Computed values

| formula | symmetry | system | functional | remark | result |
|---|---|---|---|---|---|
| CsLi₂(OH)₃ | P2₁/m, no. 11 | p-type transport | HSE06+SOC | The holes are so heavy that they may hop rather than move in bands, which the calculation assumes | maximum power factor divided by relaxation time at 300 K 14 ×10¹⁰ W/(m K² s); maximum power factor divided by relaxation time at 600 K 16 ×10¹⁰ W/(m K² s); maximum power factor divided by relaxation time at 900 K 15 ×10¹⁰ W/(m K² s) |
| Zr₄Pt₂N | Fd3̄m, no. 227 | - | r2SCAN meta-GGA | without LO-TO splitting | highest-frequency Γ mode without LO–TO splitting 474 cm⁻¹ |
| V₂OF₅ | P1, no. 1 | at 300 K | r2SCAN+U | - | cubic force at classical thermal amplitudes (% of harmonic) 20; percentage of the inverse lifetime of heat-carrying phonons due to four-phonon collisions 9; coherence contribution to lattice thermal conductivity in percent 6 |
| Li2C5O5·2H2O | C2/c | - | r2SCAN and r2SCAN+rVV10 | - | ion-clamped dielectric constant 2.94; lattice contribution to the permittivity ε_latt 3.29; refr. index 1.71; birefringence Δn 0.312; normal-incidence reflectivity from ε∞ 0.069; clamped-ion polarisability 16.2 Å³ per formula unit |